[r2SCAN+D4] As1 P6 Sb1 in R3 (remark: doubtful): relative permittivity εr (electronic contribution, averaged over directions) = 17.62, zero-frequency electronic refractive index (directional average) = 4.198
[DFT-HSE06] Cu2 La1 Mg1 P2 in P-3m1: volume = 17.5 Å^3/atom
[DFT-HSE06] Al1 Co2 Ta1 in P4/mmm: E_f = -0.14 eV atom⁻¹
[r2SCAN+SOC] In1 O8 Sc3 Sr2 in Cm: volume = 12.8 Å^3/atom
[HISS] MnCo2Al in Fm-3m (remark: doubtful): lowest optical-branch frequency at the BZ center (negative for an imaginary mode) = 187.3 cm^-1
[DFT (LDA)] Br1 Cl5 Cs2 Ge2 in Cm: volume = 28.4 Å^3/atom
[HISS] Cu1 La1 O1 Te1 in P4/nmm, in the AcCuOTe lattice: calculated band gap = 2.60 eV [expt.: unstrained Cu1 La1 O1 Te1 (P4/nmm): band gap = 2.4 eV (indirect)]
[r2SCAN+rVV10] HfCoCuSi2 in I-4m2: DOS within ~0.2 eV of EF = 0.633 states/eV per atom